DFT results

With transition-state theory on RPBE with PBEsol's prefactor, we obtain for a single Co adatom on Ta(110) with Cr in a quarter of its top layer (remark: not checked against measurements; functionals disagree on its spin; the added element's arrangement is assumed) a k_hop per path along the easiest direction (T = 25 °C) of 0.042 s⁻¹, a k_hop per path along the easiest direction (T = 100 °C) of 25 s⁻¹, a k_hop per path along the easiest direction (T = 250 °C) of 36000 s⁻¹ and a k_hop per path along the easiest direction (T = 400 °C) of 2e+06 s⁻¹. With transition-state theory on RPBE with r²SCAN+rVV10's prefactor, we obtain for a lone cobalt atom on copper (111) carrying 25% of a monolayer of oxygen (remark: not checked against measurements; the search for paths was incomplete; the adatom is metastable, as it's lower once it enters or rearranges the surface; the added element's arrangement is assumed) a k_hop per path along the easiest direction (T = 25 °C) of 450 s⁻¹, a k_hop per path along the easiest direction (T = 100 °C) of 47000 s⁻¹, a k_hop per path along the easiest direction (T = 250 °C) of 9.4e+06 s⁻¹ and a k_hop per path along the easiest direction (T = 400 °C) of 1.8e+08 s⁻¹. Calculations on a single Pt atom adsorbed on Ag(111) at a biaxial strain of −3% with transition-state theory on PBEsol with r²SCAN+rVV10's prefactor (remark: not checked against measurements; only a scale, as the barrier is under 3 kT) yield a k_hop per path along the easiest direction (T = 25 °C) of 2.9e+11 s⁻¹, a k_hop per path along the easiest direction (T = 100 °C) of 4e+11 s⁻¹, a k_hop per path along the easiest direction (T = 250 °C) of 5.7e+11 s⁻¹ and a k_hop per path along the easiest direction (T = 400 °C) of 6.9e+11 s⁻¹. Calculations on Zn/H/Si(100)-(2×1) (single Zn adatom, one H per dimer atom) with transition-state theory on r²SCAN+rVV10 (remark: this method missed its lab check on barriers) yield a k_hop per path along the easiest direction (T = 25 °C) of 5.7e+09 s⁻¹, a k_hop per path along the easiest direction (T = 100 °C) of 2.5e+10 s⁻¹, a k_hop per path along the easiest direction (T = 250 °C) of 1.4e+11 s⁻¹ and a k_hop per path along the easiest direction (T = 400 °C) of 3.6e+11 s⁻¹. Calculations on a single Pt adatom on two layers of pseudomorphic Ag on Pt(111) with transition-state theory on RPBE with PBEsol's prefactor (remark: not checked against measurements; the added element's arrangement is assumed) yield a k_hop per path along the easiest direction (T = 25 °C) of 4e+10 s⁻¹ and a k_hop per path along the easiest direction (T = 100 °C) of 8.5e+10 s⁻¹. Calculations on a single F atom adsorbed on clean RuO2(110) with transition-state theory on r²SCAN+rVV10 with rev-vdW-DF2's prefactor (remark: this method missed its lab check on barriers; the slab's magnetism may be an artefact) yield a k_hop per path along the easiest direction (T = 25 °C) of 2.6e-08 s⁻¹, a k_hop per path along the easiest direction (T = 100 °C) of 0.00031 s⁻¹, a k_hop per path along the easiest direction (T = 250 °C) of 14 s⁻¹ and a k_hop per path along the easiest direction (T = 400 °C) of 5100 s⁻¹. Calculations on an Al monomer on Zr(0001) with transition-state theory on r²SCAN+rVV10 with PBEsol's prefactor (remark: this method missed its lab check on barriers; the slab's magnetism may be an artefact) yield a k_hop per path along the easiest direction (T = 25 °C) of 8.9e+09 s⁻¹, a k_hop per path along the easiest direction (T = 100 °C) of 3e+10 s⁻¹ and a k_hop per path along the easiest direction (T = 250 °C) of 1.2e+11 s⁻¹. With transition-state theory on rev-vdW-DF2 with r²SCAN+rVV10's prefactor, we obtain for a single H atom adsorbed on the bare (-111) surface of monoclinic ZrO2 (remark: the same calculation in r2SCAN+rVV10 missed its lab check on barriers; it may desorb before it hops) a k_hop per path along the easiest direction (T = 25 °C) of 1.8e-14 s⁻¹, a k_hop per path along the easiest direction (T = 100 °C) of 4.2e-09 s⁻¹, a k_hop per path along the easiest direction (T = 250 °C) of 0.0056 s⁻¹ and a k_hop per path along the easiest direction (T = 400 °C) of 14 s⁻¹. Calculations on a C monomer on Fe(100) with transition-state theory on RPBE (remark: the same calculation in r2SCAN+rVV10 missed its lab check on barriers; the prefactor is assumed, and may be tenfold off) yield a k_hop per path along the easiest direction (T = 25 °C) of 1.4e-08 s⁻¹, a k_hop per path along the easiest direction (T = 100 °C) of 0.00024 s⁻¹, a k_hop per path along the easiest direction (T = 250 °C) of 18 s⁻¹ and a k_hop per path along the easiest direction (T = 400 °C) of 10000 s⁻¹. With transition-state theory on RPBE with rev-vdW-DF2's prefactor, we obtain for a single Pb adatom on bare β-Mo2N(001) (remark: the same calculation in r2SCAN+rVV10 missed its lab check on barriers) a k_hop per path along the easiest direction (T = 25 °C) of 0.97 s⁻¹, a k_hop per path along the easiest direction (T = 100 °C) of 300 s⁻¹, a k_hop per path along the easiest direction (T = 250 °C) of 200000 s⁻¹ and a k_hop per path along the easiest direction (T = 400 °C) of 7.4e+06 s⁻¹. With transition-state theory on r²SCAN+rVV10, we obtain for a single H adatom on Nb(100) (remark: this method missed its lab check on barriers) a k_hop per path along the easiest direction (T = 25 °C) of 9e+08 s⁻¹, a k_hop per path along the easiest direction (T = 100 °C) of 6.2e+09 s⁻¹, a k_hop per path along the easiest direction (T = 250 °C) of 5.8e+10 s⁻¹ and a k_hop per path along the easiest direction (T = 400 °C) of 2e+11 s⁻¹. Calculations on a single Fe adatom on monolayer MoTe2 with transition-state theory on PBEsol with r²SCAN+rVV10's prefactor (remark: the same calculation in r2SCAN+rVV10 missed its lab check on barriers; assumes that the spin changes freely along the path) yield a k_hop per path along the easiest direction (T = 25 °C) of 2e-05 s⁻¹, a k_hop per path along the easiest direction (T = 100 °C) of 0.085 s⁻¹, a k_hop per path along the easiest direction (T = 250 °C) of 1200 s⁻¹ and a k_hop per path along the easiest direction (T = 400 °C) of 230000 s⁻¹. With transition-state theory on r²SCAN+rVV10, we obtain for a single Co adatom on single-layer WSe2 with its in-plane lattice constant expanded by 3% in both directions (remark: this method missed its lab check on barriers; the adatom is metastable, as it's lower once it enters or rearranges the surface; assumes that the spin changes freely along the path) a k_hop per path along the easiest direction (T = 25 °C) of 11 s⁻¹, a k_hop per path along the easiest direction (T = 100 °C) of 3200 s⁻¹, a k_hop per path along the easiest direction (T = 250 °C) of 2e+06 s⁻¹ and a k_hop per path along the easiest direction (T = 400 °C) of 7.2e+07 s⁻¹. Calculations on an isolated Ag adatom on Ir(111) under 1.5% biaxial tensile strain with transition-state theory on RPBE with r²SCAN+rVV10's prefactor (remark: not checked against measurements) yield a k_hop per path along the easiest direction (T = 25 °C) of 3.9e+10 s⁻¹. Calculations on a single Ta atom adsorbed on Ru(0001) at a biaxial strain of −1.5% with transition-state theory on r²SCAN+rVV10 (remark: not checked against measurements) yield a k_hop per path along the easiest direction (T = 25 °C) of 1500 s⁻¹, a k_hop per path along the easiest direction (T = 100 °C) of 100000 s⁻¹, a k_hop per path along the easiest direction (T = 250 °C) of 1.3e+07 s⁻¹ and a k_hop per path along the easiest direction (T = 400 °C) of 1.9e+08 s⁻¹. With transition-state theory on r²SCAN+rVV10 with PBEsol's prefactor, we obtain for Al adatom (single) on Al(111), top layer Al_3Mn in composition (remark: not checked against measurements; the adatom is metastable, as it's lower once it enters or rearranges the surface; the adatom is partly embedded, or the surface buckles under it; the added element's arrangement is assumed; only a scale, as the barrier is under 3 kT) a k_hop per path along the easiest direction (T = 100 °C) of 6.4e+11 s⁻¹, a k_hop per path along the easiest direction (T = 250 °C) of 1.4e+12 s⁻¹ and a k_hop per path along the easiest direction (T = 400 °C) of 2.3e+12 s⁻¹. With transition-state theory on rev-vdW-DF2 with r²SCAN+rVV10's prefactor, we obtain for an individual indium adatom on the surface of monolayer 1T-HfS2 (remark: the same calculation in r2SCAN+rVV10 missed its lab check on barriers; only a scale, as the barrier is under 3 kT) a k_hop per path along the easiest direction (T = 100 °C) of 6.3e+10 s⁻¹, a k_hop per path along the easiest direction (T = 250 °C) of 1.4e+11 s⁻¹ and a k_hop per path along the easiest direction (T = 400 °C) of 2.3e+11 s⁻¹. Calculations on a Rh monomer on W(100) with transition-state theory on PBEsol with r²SCAN+rVV10's prefactor (remark: the same calculation in r2SCAN+rVV10 missed its lab check on barriers) yield a k_hop per path along the easiest direction (T = 25 °C) of 6.8e-08 s⁻¹, a k_hop per path along the easiest direction (T = 100 °C) of 0.00055 s⁻¹, a k_hop per path along the easiest direction (T = 250 °C) of 16 s⁻¹ and a k_hop per path along the easiest direction (T = 400 °C) of 4600 s⁻¹. With transition-state theory on rev-vdW-DF2 with r²SCAN+rVV10's prefactor, we obtain for a single W adatom on single-layer WS2 with its in-plane lattice constant expanded by 1.5% in both directions (remark: the same calculation in r2SCAN+rVV10 missed its lab check on barriers; a closer site of lower spin may have been missed; the adatom is metastable, as it's lower once it enters or rearranges the surface) a k_hop per path along the easiest direction (T = 25 °C) of 30000 s⁻¹, a k_hop per path along the easiest direction (T = 100 °C) of 1.4e+06 s⁻¹, a k_hop per path along the easiest direction (T = 250 °C) of 1.1e+08 s⁻¹ and a k_hop per path along the easiest direction (T = 400 °C) of 1.2e+09 s⁻¹. Calculations on an isolated indium adatom on TiN(111) with NH groups filling all nitrogen sites of the next growth layer with transition-state theory on rev-vdW-DF2 with r²SCAN+rVV10's prefactor (remark: the same calculation in r2SCAN+rVV10 missed its lab check on barriers; an idealized termination) yield a k_hop per path along the easiest direction (T = 25 °C) of 5.4e+08 s⁻¹, a k_hop per path along the easiest direction (T = 100 °C) of 2.9e+09 s⁻¹, a k_hop per path along the easiest direction (T = 250 °C) of 2e+10 s⁻¹ and a k_hop per path along the easiest direction (T = 400 °C) of 5.9e+10 s⁻¹. Calculations on a single Si atom adsorbed on clean InP(110) with transition-state theory on rev-vdW-DF2 with r²SCAN+rVV10's prefactor (remark: the same calculation in r2SCAN+rVV10 missed its lab check on barriers; a lower route may have been missed; the adatom is metastable, as it's lower once it enters or rearranges the surface) yield a k_hop per path along the easiest direction (T = 25 °C) of 200000 s⁻¹, a k_hop per path along the easiest direction (T = 100 °C) of 6.5e+06 s⁻¹, a k_hop per path along the easiest direction (T = 250 °C) of 3.3e+08 s⁻¹ and a k_hop per path along the easiest direction (T = 400 °C) of 3e+09 s⁻¹. With transition-state theory on PBEsol, we obtain for a Mn monomer on Rh(111) (remark: the same calculation in r2SCAN+rVV10 missed its lab check on barriers; only a scale, as the barrier is under 3 kT) a k_hop per path along the easiest direction (T = 400 °C) of 2e+11 s⁻¹. With transition-state theory on PBEsol with r²SCAN+rVV10's prefactor, we obtain for a single Au adatom on monolayer h-BN under 1.5% of biaxial tension (remark: the same calculation in r2SCAN+rVV10 missed its lab check on barriers; only a scale, as the barrier is under 3 kT) a k_hop per path along the easiest direction (T = 25 °C) of 1.9e+11 s⁻¹, a k_hop per path along the easiest direction (T = 100 °C) of 2.7e+11 s⁻¹, a k_hop per path along the easiest direction (T = 250 °C) of 4.2e+11 s⁻¹ and a k_hop per path along the easiest direction (T = 400 °C) of 5.4e+11 s⁻¹. Calculations on a single Ag atom adsorbed on clean InAs(110) with transition-state theory on HSE06//r²SCAN+rVV10 with r²SCAN+rVV10's prefactor (remark: the same calculation in r2SCAN+rVV10 missed its lab check on barriers) yield a k_hop per path along the easiest direction (T = 25 °C) of 6.8e+07 s⁻¹, a k_hop per path along the easiest direction (T = 100 °C) of 5e+08 s⁻¹, a k_hop per path along the easiest direction (T = 250 °C) of 4.9e+09 s⁻¹ and a k_hop per path along the easiest direction (T = 400 °C) of 1.8e+10 s⁻¹. Calculations on one P atom adsorbed on bare NiSi(010) (Pnma, b < a and b < c) with transition-state theory on rev-vdW-DF2 with r²SCAN+rVV10's prefactor (remark: the same calculation in r2SCAN+rVV10 missed its lab check on barriers; probably depends on the cell's size; the thin slab distorts; the surface is metastable, as it has a lower form) yield a k_hop per path along the easiest direction (T = 25 °C) of 0.64 s⁻¹, a k_hop per path along the easiest direction (T = 100 °C) of 270 s⁻¹, a k_hop per path along the easiest direction (T = 250 °C) of 250000 s⁻¹ and a k_hop per path along the easiest direction (T = 400 °C) of 1.1e+07 s⁻¹. Calculations on an isolated Cl adatom on siloxane-terminated α-quartz SiO2(0001) with transition-state theory on rev-vdW-DF2 (remark: the same calculation in r2SCAN+rVV10 missed its lab check on barriers; the prefactor is assumed, and may be tenfold off; only a scale, as the barrier is under 3 kT) yield a k_hop per path along the easiest direction (T = 100 °C) of 4.4e+11 s⁻¹, a k_hop per path along the easiest direction (T = 250 °C) of 1.4e+12 s⁻¹ and a k_hop per path along the easiest direction (T = 400 °C) of 2.9e+12 s⁻¹. Calculations on an individual zirconium adatom on the surface of monolayer 1T-ZrS2 with transition-state theory on r²SCAN+rVV10 (remark: this method missed its lab check on barriers; may depend on the cell and k-mesh; assumes that the spin changes freely along the path) yield a k_hop per path along the easiest direction (T = 25 °C) of 1.3e-05 s⁻¹, a k_hop per path along the easiest direction (T = 100 °C) of 0.043 s⁻¹, a k_hop per path along the easiest direction (T = 250 °C) of 440 s⁻¹ and a k_hop per path along the easiest direction (T = 400 °C) of 74000 s⁻¹. Calculations on a Ge monomer on Mo(211) with transition-state theory on PBEsol with r²SCAN+rVV10's prefactor (remark: the same calculation in r2SCAN+rVV10 missed its lab check on barriers) yield a k_hop per path along the easiest direction (T = 25 °C) of 34000 s⁻¹, a k_hop per path along the easiest direction (T = 100 °C) of 1.3e+06 s⁻¹, a k_hop per path along the easiest direction (T = 250 °C) of 8.4e+07 s⁻¹ and a k_hop per path along the easiest direction (T = 400 °C) of 8.4e+08 s⁻¹. Calculations on a single Ti adatom on Au(111) under 3% of biaxial tension with transition-state theory on PBEsol with r²SCAN+rVV10's prefactor (remark: not checked against measurements; the adatom is metastable, as it's lower once it enters or rearranges the surface; functionals disagree on its spin) yield a k_hop per path along the easiest direction (T = 25 °C) of 2e+08 s⁻¹, a k_hop per path along the easiest direction (T = 100 °C) of 1.4e+09 s⁻¹, a k_hop per path along the easiest direction (T = 250 °C) of 1.4e+10 s⁻¹ and a k_hop per path along the easiest direction (T = 400 °C) of 5e+10 s⁻¹. With transition-state theory on r²SCAN+rVV10, we obtain for an individual antimony adatom on the surface of monolayer 1T-PtS2 (remark: this method missed its lab check on barriers; a lower route may have been missed; assumes that the spin changes freely along the path; functionals disagree on its spin; the prefactor is assumed, and may be tenfold off; only a scale, as the barrier is under 3 kT) a k_hop per path along the easiest direction (T = 250 °C) of 6e+11 s⁻¹ and a k_hop per path along the easiest direction (T = 400 °C) of 1.5e+12 s⁻¹. With transition-state theory on RPBE with r²SCAN+rVV10's prefactor, we obtain for a W monomer on Mg(0001) (remark: the same calculation in r2SCAN+rVV10 missed its lab check on barriers; the adatom is metastable, as it's lower once it enters or rearranges the surface; only a scale, as the barrier is under 3 kT) a k_hop per path along the easiest direction (T = 25 °C) of 8.4e+10 s⁻¹, a k_hop per path along the easiest direction (T = 100 °C) of 1.5e+11 s⁻¹, a k_hop per path along the easiest direction (T = 250 °C) of 2.7e+11 s⁻¹ and a k_hop per path along the easiest direction (T = 400 °C) of 3.8e+11 s⁻¹. With transition-state theory on PBEsol, we obtain for a Hf monomer on Pd(111) (remark: the same calculation in r2SCAN+rVV10 missed its lab check on barriers) a k_hop per path along the easiest direction (T = 25 °C) of 1.6e+10 s⁻¹ and a k_hop per path along the easiest direction (T = 100 °C) of 4.3e+10 s⁻¹.